Simulation summary

Crystal  Symmetry  Case  Functional  Remark  Result
gas-phase dissociative ionization e⁻ + GaMe(NHtBu) → Ga(NHtBu)⁺ + CH3 + 2 e⁻  -  -  ωB97M-V//ωB97X-D3(BJ)  not checked against measurements  thermodynamic energy threshold E_thr at 0 K 8.72 eV
the reaction CH2CHCC* → CHCHCC* + H* on Mo(321)  -  -  RPBE//rev-vdW-DF2  -  activation energy from the adsorbed reactant 0.63 eV
monoclinic ZrO2  P21/c, no. 14  F_i defect, lowest-energy configuration for each charge state  HSE06 hybrid DFT  not checked against measurements  lowest principal value of the force dipole tensor at defect charge q = -1, Fermi level at the top of the valence band (positive when it dilates the crystal) 1.0 eV; intermediate principal double-force moment of the defect (elastic dipole, positive = expansive), charge -1, Fermi level at the top of the valence band 2.4 eV; largest principal value of the elastic dipole tensor in charge state -1 with the Fermi level at the VBM (positive for lattice expansion) 5.3 eV
cristobalite-like GeSe2  I-42d, no. 122  Ga_Ge defect, dopant-favourable growth limit, (Δμ_Ga, Δμ_Ge) = (-1.74, -0.9) eV with respect to the elements  r2SCAN+rVV10 with HSE06 band edges + a polaron self-interaction correction  not checked against measurements  formation energy at the VBM for charge state 0 0.85 eV
structurally distorted (100)-oriented cubic TaN with a bare surface  -  surface Ta atom (bonded to H and 5 N; 0.6 Å below the adsorbate-free surface's top heavy atom; one of 2 alike) beside intact adsorbed SiH4, 0.65 nm⁻² coverage  RPBE ΔSCF on r2SCAN+rVV10 geometries  its lab check passed, but had no case like this; the thin slab distorts; the surface is metastable, as it has a lower form; the slab is probably too thin, so it may be 0.4 eV off; at best metastable, as a reacted form is lower  XPS chemical shift of Ta 4f7/2 from the substrate component -0.26 eV
zinc-blende Si0.5Ge0.5  -  H_i–V_Si center, ordered alloy, charge state -1, S = 1, approximate C3v symmetry  HSE06 hybrid DFT  -  total spin population on the Ge atoms 1.28 electrons; total spin population on the H atoms 0.07 electrons; total spin population on the Si atoms 0.65 electrons
gas-phase reaction Hf(NEt2)(OMe)3 → Hf(NHEt)(OMe)3 + C2H4  -  -  transition-state theory on ωB97M(2)//PBE0-D3(BJ)  not checked against measurements  decadic logarithm of k∞ in s⁻¹ at a temperature of 200 °C -17.6; decadic logarithm of k∞ in s⁻¹ at a temperature of 300 °C -12.2; decadic logarithm of k∞ in s⁻¹ at a temperature of 400 °C -8.4
2×1 reconstruction of the clean Ge(001) surface  -  reaction 2 As (top layer) → As2(g) + a dimer vacancy (desorption of a group V dimer) at the two atoms of one dimer (bare As and bare As), cell cross-section 2.56 nm² parallel to the surface  rev-vdW-DF2//r2SCAN+rVV10  not checked against measurements  reaction energy to the separated products 4.00 eV
amorphous Al2O3 with 7.2 OH per nm²  -  reaction Hf(NEtMe)4 → HfC12H32N4(H)* (in which the surface's O-H bond parts, with what it took from the surface in brackets; Hf(NEtMe)4 = tetrakis(ethylmethylamido)hafnium), 2.22 nm² cell  rev-vdW-DF2//r2SCAN+rVV10  not checked against measurements; one patch of a glass that a learned potential made; the slab has a lower form  E(adsorbed products) − E(separated reactants) -2.17 eV
Ni adatom on free-standing 1L 1H-WSe2 with a V_W + 3V_Se defect complex of adjacent sites, cut from the upper face  -  adsorption from the upper side, 77 sheet atoms per supercell  HSE06+rVV10 on r2SCAN+rVV10 geometries  -  highest occupied eigenvalue aligned to the electrostatic vacuum potential on the atom's side -5.28 eV; LUMO level, with the atom-side vacuum level as zero -4.27 eV
amorphous InGaZnO4 of low density (5.53 g/cm³)  -  Zn atom (neighbours O at 1.95 and 2.02 Å; H at 1.75 Å; nearest metal In at 2.54 Å; 1.55 Å from the defect) at an O vacancy holding one H (charge -1; as H on metal; the missing O was bonded to 2 In, 1 Ga and 1 Zn; nearest metals Zn at 1.6 Å, In at 2.0 Å, In at 2.7 Å, Ga at 3.3 Å and Zn at 3.4 Å)  r2SCAN meta-GGA  such values missed their lab check; a learned potential made the glass; metals trap two of the electrons, and in HSE06 such forms are almost never as stable as charge +1; includes a lasting rearrangement of the glass  ⁶⁷Zn quadrupolar coupling constant C_Q 37.3 MHz; η_Q 0.26
a-SiO2 with an OH site density of 4.1 sites/nm²  -  reaction O-H* + Hf(NMe2)4 → O-Hf(NMe2)3* + HNMe2 (Hf(NMe2)4 = tetrakis(dimethylamido)hafnium) at a full inhibitor layer of butyltrihydroxysilane (bound by Si(nBu)(OH)3 + H* → SiC4H11O2* + H2O; 2.8 per nm²), 1.45 nm² surface unit cell, gas-phase pressure of 10 Pa  transition-state theory on r2SCAN+rVV10  not checked against measurements; an unconfirmed saddle; one patch of a glass that a learned potential made; the separated products may be too high; the slab has a lower form; with estimated vibrations  log10 of the net turnover frequency in s⁻¹ at 150 °C, neglecting competing reactions -2.0; log10 of the net turnover frequency in s⁻¹ at 250 °C, neglecting competing reactions -2.7; log10 of the net turnover frequency in s⁻¹ at 350 °C, neglecting competing reactions -3.1
3C-SiC (F-43m) with Ga on 3.12% of the Si sites (1.5×10²¹ cm⁻³)  -  periodic array of neutral dopants, at the undoped r2SCAN lattice, no spin-orbit coupling  r2SCAN meta-GGA  the same calculation in HSE06 missed its lab check  theoretical carrier-induced bandgap shift at matched hole density (undoped host, uniform neutralising background) 0.039 eV; optical effective mass of the undoped host with the same number of holes in a jellium background 0.714 mₑ; unscreened Drude plasma frequency of the pure host with equivalent jellium-compensated hole doping 1.71 eV
Al on the Co site at the coincidence interface between B20 CoSi(001) and O-terminated α-quartz SiO2(0001)  -  substituting for Co 0.5 Å from the interface plane, towards the SiO2, one solute atom per 1.54 nm², matched at 8:7 surface cells, rotated by 0°, SiO2 strained by 2.9% and 1.8%  r2SCAN meta-GGA  not checked against measurements; an idealized interface, with no sites tried inside the SiO2; the partner has distorted; the host has moments that may be an artifact; the interface was relaxed in a higher electronic state; the boundary rebuilt around the solute; the solute relaxes over 1 Å off that site  E_seg vs. substitutional solute in bulk CoSi (E_seg < 0: segregation favored) -2.36 eV
Cu  Fm-3m, no. 225  atomic selenium adsorbed on the (111) surface, unreconstructed vicinal (332), close-packed B-type steps (triangular microfacet), terrace width 11.7 Å, one Se per 7.6 Å of step length, Se in an fcc site at the step, bound to 2 step-edge and 1 terrace Cu  DFT (PBEsol)  -  height relative to the unrelaxed step edge 1.69 Å; Δx from the unrelaxed step edge (+x towards the lower terrace) -0.68 Å; nearest Se–Cu separation 2.31 Å
the gas-phase reaction Fe(iPr-amd)3 + H2O → Fe(OH)(iPr-amd)2 + HiPr-amd  -  iPr-amd: N,N'-diisopropylacetamidinato  ωB97M-V//PBE0-D3(BJ)  not checked against measurements; a ground state's spin is unsure; the barrier from the reactants' complex may be much higher  single-step enthalpy of the transition state relative to separated reactants at 298 K 40.6 kJ mol⁻¹; apparent Gibbs free energy barrier of the single step at 298 K and 1 bar, relative to infinitely separated reactants 94 kJ mol⁻¹; apparent Gibbs free energy barrier of the single step at 500 K and 1 bar, relative to infinitely separated reactants 129 kJ mol⁻¹; apparent Gibbs free energy barrier of the single step at 700 K and 1 bar, relative to infinitely separated reactants 165 kJ mol⁻¹